Calculated properties

1. Si-terminated PtSi(011) with one Pt atom 1.0 Å below the surface replaced by Ru, crystal axes b, a, c in order of increasing length: rev-vdW-DF2 (remark: this method missed its lab check on pure metals) E$_{sub}$ (Ru replacing Pt, solid Ru and Pt as references) 0.30 eV, seg. energy (ref. like site at depth 4.0 Å, negative favors this site) 0.45 eV
2. single ruthenium atom substituted into the rhodium lattice 3.7 Å beneath the (100) face: BEEF-vdW on rescaled rev-vdW-DF2 geometries (remark: the same calculation in rev-vdW-DF2 missed its lab check on pure metals) E$_{sub}$ (Ru replacing Rh, solid Ru and Rh as references) 0.07 eV
3. C in place of one Si atom 4.6 Å below the Si/Ti-terminated C54-TiSi2(131) surface, axes a < b < c, C relaxes off the site: r2SCAN+rVV10 on rescaled rev-vdW-DF2 geometries (remark: the same calculation in rev-vdW-DF2 missed its lab check on pure metals) substitutional incorporation energy (C supplied by gaseous CH$_4$ minus 2 H$_2$, displaced Si going to crystalline Si) 4.25 eV
4. W in place of one Rh atom 2.3 Å below the Al/Rh-terminated RhAl(110) surface: RPBE on rescaled rev-vdW-DF2 geometries (remark: the same calculation in rev-vdW-DF2 missed its lab check on pure metals) E$_{sub}$ (W replacing Rh, solid W and Rh as references) 3.57 eV, seg. energy (ref. like site at depth 4.3 Å, negative favors this site) 0.18 eV
5. Sn in place of one Si atom 1.4 Å below the Si-terminated NiSi2(111) surface: RPBE on rescaled rev-vdW-DF2 geometries (remark: the same calculation in rev-vdW-DF2 missed its lab check on pure metals; metastable, as the impurity lies lower away from the site) E$_f$(Sn_Si) with μ_Sn from solid α-Sn and μ_Si from solid Si 1.46 eV, seg. energy (ref. like site at depth 4.6 Å, negative favors this site) 0.19 eV
6. Cu substituted at the Ru position in non-crystalline Ru$_{80}$P$_{20}$, site-averaged: RPBE on r2SCAN geometries (remark: not checked against measurements; a learned potential made the glass) ΔE$_{sub}$, reference: bulk Cu, bulk Ru 0.30 eV
7. Mg substituting for one Si atom at a depth of 2.5 Å in Si-terminated tetragonal WSi$_2$(112): r2SCAN+rVV10 on rescaled rev-vdW-DF2 geometries (remark: the same calculation in rev-vdW-DF2 missed its lab check on pure metals) E$_{sub}$ (Mg replacing Si, solid Mg and Si as references) 1.43 eV, seg. energy (ref. like site at depth 4.4 Å, negative favors this site) -0.04 eV
8. B in place of one Ru atom 0.7 Å below the Ru(10-10) surface: r2SCAN+rVV10 on rescaled rev-vdW-DF2 geometries (remark: the same calculation in rev-vdW-DF2 missed its lab check on pure metals) substitution energy of B for Ru (B referenced to gas-phase BH$_3$ minus 3/2 H$_2$, Ru to solid Ru) -0.23 eV, seg. energy (ref. like site at depth 4.6 Å, negative favors this site) -1.28 eV
9. Ni/Si-terminated NiSi(111) with one Ni atom 4.0 Å below the surface replaced by Mo, crystal axes b, a, c in order of increasing length: rev-vdW-DF2 (remark: this method missed its lab check on pure metals) energy to replace one nickel atom with molybdenum, using solid molybdenum and ferromagnetic solid nickel as reservoirs 1.42 eV
10. substitutional Sn at a lattice site 2.2 Å below the stepped Ir(211) surface: BEEF-vdW on rescaled rev-vdW-DF2 geometries (remark: the same calculation in rev-vdW-DF2 missed its lab check on pure metals) E$_f$(Sn_Ir) with μ_Sn from solid α-Sn and μ_Ir from solid Ir 0.33 eV, seg. energy (ref. like site at depth 4.6 Å, negative favors this site) -0.42 eV
11. W_Ru in RuAl(110) (Al/Ru-terminated, site depth 2.1 Å): RPBE on rescaled rev-vdW-DF2 geometries (remark: the same calculation in rev-vdW-DF2 missed its lab check on pure metals) E$_{sub}$ (W replacing Ru, solid W and Ru as references) 0.40 eV, seg. energy (ref. like site at depth 4.2 Å, negative favors this site) -0.86 eV
12. Ti in place of one Cu atom in the top plane of the Cu(111) surface: rev-vdW-DF2 (remark: this method missed its lab check on pure metals) E$_{sub}$ (Ti replacing Cu, solid Ti and Cu as references) 0.40 eV, seg. energy (ref. like site at depth 4.1 Å, negative favors this site) 0.25 eV
13. Hf substituting for one Si atom at a depth of 1.4 Å in Si-terminated RhSi(011) (MnP structure), crystal axes b, a, c in order of increasing length: r2SCAN+rVV10 on rescaled rev-vdW-DF2 geometries (remark: the same calculation in rev-vdW-DF2 missed its lab check on pure metals; a whole plane shifted sideways, so it may depend on the slab's size) E$_{sub}$ (Hf replacing Si, solid Hf and Si as references) 1.12 eV
14. Ni-terminated δ-Ni$_2$Si(100) with Al substituted for one Si atom 3.1 Å below the surface, crystal axes b, a, c in order of increasing length: BEEF-vdW on rescaled rev-vdW-DF2 geometries (remark: the same calculation in rev-vdW-DF2 missed its lab check on pure metals; the clean slab may be magnetic) E$_{sub}$ (Al replacing Si, solid Al and Si as references) 0.15 eV
15. As in place of one Al atom 2.1 Å below the Al/Ni-terminated NiAl(110) surface: BEEF-vdW on rescaled rev-vdW-DF2 geometries (remark: the same calculation in rev-vdW-DF2 missed its lab check on pure metals) substitution energy of As for Al (As referenced to gas-phase AsH$_3$ minus 3/2 H$_2$, Al to solid Al) 0.80 eV, seg. energy (ref. like site at depth 4.2 Å, negative favors this site) -0.24 eV
16. Ru in place of one Si atom in the top plane of the Mo/Si-terminated tetragonal MoSi2(110) surface: rev-vdW-DF2 (remark: this method missed its lab check on pure metals) E$_{sub}$ (Ru replacing Si, solid Ru and Si as references) 0.21 eV, seg. energy (ref. like site at depth 4.5 Å, negative favors this site) -2.92 eV